Q: What does r2SCAN give for orthorhombic Sr3Ag11 (space group Immm)?
A: The E_f is -0.19 eV per atom.

Q: What does r2SCAN give for monoclinic Zn2Al2S5(10-1) (space group P2_1)?
A: The ionization energy is 6.24 eV.

Q: What does r²SCAN+rVV10 give for orthorhombic NaLiTe(210) (space group Pnma)?
A: The E_surf is 0.48 J m-2.

Task: estimate the r²SCAN+rVV10 result for rhombohedral HgZn4S5(11-20) (space group R3m).
Answer: ionization energy 6.05 eV